CuFe2Li5O8 [P2] by r2SCAN+U => density 4.11 g/cm³, energy above competing phases 35 meV/atom
As2AuCdLa [P2/m] by r2SCAN+rVV10 => density 8.36 g/cm³, cohesive energy 3.91 eV/atom, states at Fermi level 0.01 per eV per atom
K3S3Sb [R3m] by DFT (r2SCAN) => density 2.59 g/cm³
Cl7CsMo2 [P2_1/m] by DFT (r2SCAN) => density 3.33 g/cm³, cohesive energy 3.53 eV/atom
NaCaSiO3(OH) [P21] by r2SCAN+rVV10 => density 2.83 g/cm³, energy above competing phases -12 meV/atom, cohesive energy 5.40 eV/atom
Cl6TiTl2 [Fm-3m] by r2SCAN+rVV10 => density 4.86 g/cm³, energy above competing phases -81 meV/atom, cohesive energy 3.62 eV/atom
Ta2Be2CN2 [R-3m] by DFT (r2SCAN) => density 11.14 g/cm³, energy above competing phases 177 meV/atom, cohesive energy 6.71 eV/atom, states at Fermi level 0.03 per eV per atom
K3Ni2Br4Cl3 [Immm] by r2SCAN+rVV10 => density 3.55 g/cm³, energy above competing phases 33 meV/atom, cohesive energy 3.34 eV/atom
AgHgTi2 [P4/mmm] by optB86b-vdW => density 9.65 g/cm³, energy above competing phases 93 meV/atom, states at Fermi level 1.30 per eV per atom
Nb2Se3S [P3m1] by optB86b-vdW => density 5.86 g/cm³, states at Fermi level 1.016 per eV per atom
NiVF4 [Cmmm] by DFT (r2SCAN) => density 4.41 g/cm³, energy above competing phases 95 meV/atom, cohesive energy 4.80 eV/atom
Cs3S4Ta [Pnma] by r2SCAN+rVV10 => density 4.16 g/cm³, energy above competing phases -212 meV/atom, cohesive energy 4.42 eV/atom